First-principles data

crystal  symmetry  system  method  remark  average phonon-defect scattering rate at 0.5 THz due to force-constant changes only [ns⁻¹]  average phonon-defect scattering rate at 1 THz due to force-constant changes only [ns⁻¹]  average phonon-defect scattering rate at 1.5 THz due to force-constant changes only [ns⁻¹]  average phonon-defect scattering rate at 2 THz due to force-constant changes only [ns⁻¹]  average phonon-defect scattering rate at 3 THz due to force-constant changes only [ns⁻¹]  average phonon-defect scattering rate at 4 THz due to force-constant changes only [ns⁻¹]
ZnInGaO4  R3m  V on Zn's site, ordered model, charge +1, 2 unpaired electrons, no free-carrier scattering, 1e20 defects/cm³  r²SCAN + T-matrix and Boltzmann transport  this method missed its lab check on dopants that give free carriers; the defect's scattering is probably a little low; leaves out scattering by the defect's spin or reorientation; the real, disordered material conducts heat much less well  0.0014  0.034  0.31  1.1  19  15